Simulation summary

crystal; space group; system; method; remark; result
SrPdZnGe2; I-4m2; -; r²SCAN+SOC; -; volume 19.8 Å³/atom
Zr₂Ti₃NbN₆; P3m1; neutral Nb-on-Ti antisite (NbTi) (site 3 of 3), 48-atom cell, μ_i = μ_i(pure element); DFT-HSE06; doubtful: it includes the strain energy of another functional's geometry; defect formation energy 1.15 eV
Co₆Pd; I4/mmm; (100) surface plane, 5.1 Å thick; DFT-r2SCAN; -; net moment 1.72 μB/atom
ZrPtSe2Te2; P-3m1; Bi substituting for Pt, 1 in 4; DFT-r2SCAN; -; density of states within about 0.4 eV of the Fermi level 0.315 states/eV per atom
Mg₅Y; P4/mmm; (101) surface plane, 10.0 Å thick; TM; -; density of states within about 0.2 eV of the Fermi level 0.810 states/eV per atom
CaOCl; C2/m; -; r²SCAN0; -; calculated band gap 6.25 eV
RhSbO₄; I4₁md; (110) surface plane, 11.6 Å thick; HISS+SOC; -; calculated smallest direct gap 3.337 eV
SrH₄N₂; I4₁/amd; (001) surface plane, 8.2 Å thick; DFT-HSE06; -; calculated smallest direct gap 3.458 eV
Mg₂CdSe₃; Cc; (010) surface plane, 6.3 Å thick; DFT-PBEsol; -; calculated band gap 2.27 eV
HfTi2Te6; P-31m; -; rVV10; -; volume 29.2 Å³/atom
Fe₂Co; I4/mmm; neutral Fe vacancy (VFe), Co-rich environment, 27 atoms per supercell; DFT-r2SCAN; -; defect formation energy 2.55 eV
YHfN2; R-3m; (11-20) surface, 8.2 Å film; DFT-r2SCAN; -; surface energy 2.64 J/m2
Hf₂ZrCN₂; Immm; -; PET-OMat-S (machine-learned potential); -; bulk modulus 241 GPa
CaMg₄La₅; P4/mmm; (110) surface plane, 11.1 Å thick; HISS; doubtful; density of states within about 0.2 eV of the Fermi level 0.941 states/eV per atom
Ta₂Ge; Pnma; (100) surface plane, 10.2 Å thick; HSEsol; -; density of states within about 0.2 eV of the Fermi level 0.400 states/eV per atom
Ti₂W; I4/mmm; (110) surface plane, 6.8 Å thick; DFT-PBEsol; -; calculated band gap 0.00 eV
ordered AlAs₀.₅Sb₀.₅; Pmm2; neutral interstitial H atom (Hᵢ), 48-atom cell, μ_i = μ_i(pure element); DFT-HSE06; doubtful: it includes the strain energy of another functional's geometry; defect formation energy 1.65 eV
Nb₂CoAl₃; P6₃/mmc; (10-10) surface plane, 13.3 Å thick; r²SCAN-L; -; density of states within about 0.2 eV of the Fermi level 0.639 states/eV per atom
RuIr; Cm; -; HSEsol; -; density of states within about 0.4 eV of the Fermi level 0.749 states/eV per atom
SrCu₄Sn₂; I4/mcm; (101) surface plane, 5.6 Å thick; DFT-r2SCAN; -; "mean distance to the nearest neighbour 2.560 Å; distance between the film's outermost nuclei 4.311 Å; shortest distance between two atoms 2.386 Å"
ScCoSn4; Fmmm; Zn substituting for Co, 1 in 4; DFT-HSE06; -; density of states within about 0.4 eV of the Fermi level 0.451 states/eV per atom
CrTaC₂; R-3m; Mn on the Cr site (MnCr), 25% Mn-doped; DFT-HSE06; -; "density of states within about 0.4 eV of the Fermi level 0.162 states/eV per atom; spin polarisation near the Fermi level -16.72 %; net spin moment of the cell 10.3 μB; largest spin moment on one atom 3.044 μB"
CaZnIn₄; -; slab cut parallel to the (110) plane, ~13 Å thick, indexed on the ordered crystal's axes; GAM; -; density of states within about 0.2 eV of the Fermi level 0.453 states/eV per atom
PdNi₃In₆; P3m1; -; SevenNet-0 (machine-learned potential); -; "elastic constant C44 18.06 GPa; Poisson's ratio (Hill average) 0.410; longitudinal speed of sound in a polycrystal 3.741 km/s; transverse speed of sound in a polycrystal 1.459 km/s; elastic Debye temperature 185.5 K"
Fe₂CuAl₃; P4/mmm; (110) surface plane, 4.1 Å thick; DFT-PBEsol; -; net moment 0.68 μB/atom
GaBPSb; Cm; -; EV93; -; density of states within about 0.4 eV of the Fermi level 0.059 states/eV per atom
BaSrCrO4; P21/m; (010) surface, 14.4 Å film; HISS; doubtful: it includes the strain energy of another functional's geometry; surface energy 0.53 J/m2
Au₇Ag₅; C2/m; (010) surface plane, 4.3 Å thick; DFT-PBEsol; -; surface energy 1.27 J/m2
ordered Mg₀.₄Hg₀.₂Zn₀.₄Se; I-4m2; (100) surface plane, 4.1 Å thick; DFT-HSE06; -; calculated smallest direct gap 2.685 eV
austenite (Fe); -; substitutional Sb atom (SbFe), 1 in every 27 substituted; DFT-HSE06; -; "density of states within about 0.4 eV of the Fermi level 0.506 states/eV per atom; spin polarisation near the Fermi level -68.98 %; net spin moment of the cell 78.9 μB; largest spin moment on one atom 3.208 μB"
FeCo₄Ga₃; P4/mmm; neutral Co-on-Ga antisite (CoGa) (8-fold site), 32-atom cell, μ_i = μ_i(pure element); r²SCAN+rVV10; doubtful; defect formation energy 0.59 eV
ordered Cd₀.₇₅Zn₀.₂₅Te; Pmc2₁; (110) surface plane, 8.6 Å thick; DFT-r2SCAN; -; electron affinity 3.64 eV